Computed values

trigonal ordered AgGa$_{0.5}$Al$_{0.5}$O$_{2}$ (space group P$\bar{3}$m1, no. 164), temperature: 300, carriers: holes, doping: 19 by r2SCAN => longitudinal (P-wave) modulus fed into AMSET 240 GPa